First-principles data

r2SCAN molecular dynamics gives the recoil ejection of HfF5 from the surface of rearranged form of amorphous HfO2 with F, then modified (O replaced by 2 F: 3.3 per nm²) (outward-normal kick to the whole HfF₅ group incl. shared ligands, 1 Hf-O, 1 Hf-F and 4 F-Hf bonds to the surface, Hf 2.21 Å below the highest atom, 1.19 nm² cell, 0 K, one trajectory, 15.99 eV recoil) (remark: may be off, as the trajectory didn't conserve energy well; a learned potential made the glass) a rise in potential energy 15.97 fs into the simulation of 1.89 eV, a rise in potential energy 32.35 fs into the simulation of 3.52 eV, a rise in potential energy 53.14 fs into the simulation of 4.22 eV, a rise in potential energy 72.81 fs into the simulation of 5.82 eV, a rise in potential energy 93.38 fs into the simulation of 7.63 eV and a rise in potential energy 117.95 fs into the simulation of 7.01 eV.
r2SCAN molecular dynamics predicts that one impact of a neutral 50 eV Ar atom on initially clean buckled-dimer Si(100)-p(2×2) with 13.5 F atoms added per nm² (impact at θi = 30°, aimed 1.53 Å off F lying 1.0 Å above the top and 1.74 Å off F lying 0.9 Å above the top, slab held at 0 K, depths counted downward from the highest host atom, negative above it) (remark: one trajectory, not a mean) has a rise in potential energy 0.8 fs into the simulation of -0.01 eV, a rise in potential energy 5 fs into the simulation of 0.08 eV, a rise in potential energy 9.2 fs into the simulation of 0.78 eV, a rise in potential energy 13.5 fs into the simulation of 3.14 eV, a rise in potential energy 17.9 fs into the simulation of 4.59 eV and a rise in potential energy 22.3 fs into the simulation of 4.86 eV.